Simulation summary

Crystal; Symmetry; Case; Theory; Remark; Result; measured
ZrPdSe4; P2/m; -; rev-vdW-DF2; -; "lattice constant a 5.884 Å; lattice constant b 3.770 Å; lattice constant c 6.117 Å; density 6.289 g/cm³; mean distance to the nearest neighbour 2.599 Å; β of the conventional cell 92.17 °"; -
Sr3Hf2SnO9; No. 164; under biaxial strain of +0.8% in the (0001) plane; PBEsol; -; strain normal to the (0001) plane -0.638 %; -
ZrO2; P42/nmc; +3% shear strain between [001] and [100]; rigid-ion Morse (force field); doubtful: this method may have relaxed the cell to another structure than the given one; lowest optical phonon at the zone centre (negative if imaginary) 193.4 cm⁻¹; -
Fe2Mn; No. 139; -; PBEsol; doubtful; magnetic moment 0.69 μB/atom; -
delta′-dititanium nitride; -; under biaxial strain of +1% in the (001) plane; PBEsol; -; strain normal to the (001) plane -0.580 %; -
ordered Ba0.5Sr0.5ZrO3; No. 123; under biaxial strain of +3.6% in the (001) plane; rigid-ion Morse (force field); -; volume 15.4 Å³/atom; -
ordered PbZr0.5Ti0.5O3; No. 25; -; PBE; -; volume 14.3 Å³/atom; -
Mg4OsN4; P-43m; -; r²SCAN; doubtful; magnetic moment 0.22 μB/atom; -
Li2CrSe2; P-4m2; -; PBEsol; without LO-TO splitting; highest zone-center phonon 396 cm-1; -
InPO4; Pnma; +2.4% uniaxial strain along [010], other dimensions held; SCAN; -; calculated band gap 3.45 eV; unstrained InPO4 (Cmcm): band gap 3.8 eV
MgSc6HfO12; No. 5; under biaxial strain of -1% in the (001) plane; PBE; doubtful; hole mass (harmonic mean over directions) 2.977 m_e; -
Pb3Sn2O7; No. 139; external pressure of 15 GPa; PBEsol; -; change in volume -8.348 %; -
La2TiRuO6; No. 123; -; PBEsol; -; "lattice constant a 3.946 Å; lattice constant c 7.720 Å; density 7.222 g/cm³; mean distance to the nearest neighbour 2.091 Å"; -
MgGeNSb; No. 156; -; PBEsol; -; formation energy -0.16 eV/atom; -
ordered Hf0.25Zr0.25Ti0.5O2; No. 115; biaxially strained by -2.4% in the (110) plane, cell otherwise fixed; PBEsol; -; calculated smallest direct gap 2.453 eV; -
Li2ZnNb2O7; I4/mmm; -; PBE; -; "density 4.421 g/cm³; mean distance to the nearest neighbour 2.030 Å; lattice constant a 3.938 Å; lattice constant c 18.27 Å; mean distance from the Zn site to its 12 nearest neighbours 2.706 Å"; -
Cs2PbZnBr6; No. 87; -; HSE06@PBE; -; calculated band gap 2.66 eV; -
NbSe2Br2; No. 12; biaxially strained by +3.6% in the (001) plane, cell otherwise fixed; HSE06@PBE; -; calculated smallest direct gap 1.427 eV; -
ordered Mg0.5Cd0.25Zn0.25O; No. 123; under biaxial strain of -1.5% in the (001) plane; PBEsol; -; lowest optical phonon at the zone centre (negative if imaginary) 95.99 cm⁻¹; -
Sr3SnO4; -; 2D sheet; HSE06; -; calculated band gap 1.03 eV; -
rutile titania; -; -; WC; -; calculated band gap 1.86 eV; band gap 3.02 eV (rutile)
Ni3Cu3Si2; No. 25; -; r²SCAN; -; density of states within about 0.2 eV of the Fermi level 0.473 states/eV per atom; -
YScIn2N4; No. 166; ε_[11-20] = -3%, uniaxial; PBEsol0; -; calculated smallest direct gap 3.565 eV; -
molybdenum ditelluride (MoTe2); -; 2D sheet, uniaxial ΔL/L_0 = -1% along the in-plane direction orthogonal to a shortest lattice vector; PBE; -; "energy relative to the unstrained cell 0.937 meV/atom; uniaxial stress, positive in tension -0.876 N/m"; -
LiCu3Al4O8; No. 5; under biaxial strain of -1% in the (010) plane; PBEsol; -; "energy relative to the unstrained cell 1.531 meV/atom; mean in-plane stress, positive in tension -1.998 GPa"; -
silver tellurite (Ag2TeO3); No. 12; ε_[100] = -2%, uniaxial; HSE06@PBE; -; calculated smallest direct gap 2.503 eV; -
NbZrO4; No. 123; -; TPSS; -; density of states within about 0.2 eV of the Fermi level 0.724 states/eV per atom; -
NaAuTe; No. 194; ε_[0001] = +1%, uniaxial; PBE+D3(BJ); without LO-TO splitting; highest zone-center phonon 154 cm-1; -
BaZrPb2Se7; No. 74; -; PBEsol; doubtful: the gap is so narrow that the bands may be crossed or inverted; calculated smallest direct gap 0.126 eV; -
Ca2SrTi3O9; No. 38; ε_[100] = -4.5%, uniaxial; PBEsol; -; volume 11.5 Å³/atom; -
Ni6As2P; No. 174; under biaxial strain of +2.25% in the (0001) plane; r²SCAN+rVV10; -; mean in-plane stress, positive in tension 4.410 GPa; -
Sn2BiNbO6; -; 2D sheet, biaxial in-plane strain ε = +1.6%; PBEsol; -; calculated band gap 2.60 eV; -